PBEsol predicts that full-Heusler SnZrNi$_2$ (compare: mixture) has a band gap in PBEsol of 0.00 eV. As measured, it has a band gap of 0 eV (Heusler, a metal, no gap).
PBEsol predicts that Nb$_8$Ba$_3$O$_{13}$ (I4/mmm) (compare: mixture) has a band gap in PBEsol of 0.00 eV.